First-principles data

Within ωB97X-D3(BJ), gaseous Al(OSiH2OSiH2OH)(CH3CH(CH3)O)(CH3) is found to have a dipole moment μ of 1.92 D. Within PBE0-D3(BJ), gaseous GeMe3(dmp) (dmp: 3-dimethylaminopropyl) is found to have a shortest centre–ligand Ge–C bond length of 1.953 Å, a longest germanium-carbon distance from centre to ligand of 1.963 Å, an interatomic distance between the central germanium atom and the nitrogen atom of the ligand of 3.880 Å, an IAO charge on the central Ge of 1.00 e and a net atomic charge of the central germanium atom by Bader partitioning of 1.60 e.